Computed values

product complex of the gas-phase ligand exchange WH2Cp2 + TiCl4 → WHCp2Cl + TiHCl3, singlet by ωB97X-D3(BJ) -> length of the W–H bond that is cleaved in the reaction 3.13 Å, Mayer bond order of the W–H bond broken in the reaction 0.04, length of the Ti–Cl bond that is cleaved in the reaction 2.48 Å, Mayer bond order of the Ti–Cl bond broken in the reaction 0.56, r_W–Cl (bond formed during the reaction) 2.46 Å, MBO(W–Cl) for the bond formed during the reaction 0.63